DFT results

crystal & symmetry & theory & effective mass of electrons [m0] \\
\hline
Cu2 I6 Te1 & R-3, #148 & LDA & 0.33 \\